First-principles data

With ωB97X-D3(BJ), we obtain for the RuOClF3···TiCl3F product complex formed by gas-phase ligand exchange between RuOF4 and TiCl4 (S = 0) a separation of the titanium and fluorine atoms between which the reaction forms a bond of 1.72 angstrom and a Mayer bond order (MBO) of the Ti–F bond created during the reaction of 1.10.